{"formula": "ZrHfCS", "sg": "P-3m1, No. 164", "xc": "DFT (r2SCAN)", "enthalpy of formation [eV atom⁻¹]": -1.5}